Computed values

According to rev-vdW-DF2, the band of the symmetric C-H stretch of CH3 bonded to C (one mode per cell) at the reacting site after the step Si-H* + Hf(NEtMe)4 → Si-NEtMe* + HfH(NEtMe)3 on (2×1)-reconstructed Si(100) surface with each dimer atom capped by a single H (1.2 nm² cell) (remark: the product may have lower forms) has an average length of the stretching bonds of 1.102 Å.
At the rev-vdW-DF2 level, the band of the O-H stretch of weakly hydrogen-bonded OH bonded to Si (2 modes per cell) at the reacting site before the step O-HfCl3* + H2O → O-HfCl2(OH)* + HCl (earlier: HfCl4 binds at O-H and loses Cl as HCl) on α-cristobalite SiO2(101) with 4.9 single silanols per nm² (1.6 nm² cell) shows an average length of the stretching bonds of 0.974 Å.
According to r²SCAN+rVV10, the band of the antisymmetric C-H stretch of CH3 bonded to N (the higher in wavenumber of 2 such; 3 modes per cell) at the reacting site after the step N-H* + Hf(NMe2)4 → N-Hf(NMe2)3* + HNMe2 on (0001) surface of β-Si3N4 bearing 6.0 NH2 and 6.0 NH per square nanometer (1.5 nm² cell) (remark: the product may have lower forms) has an average length of the stretching bonds of 1.094 Å and a Cartesian interatomic force constant along the bond of 29.2 eV/Å².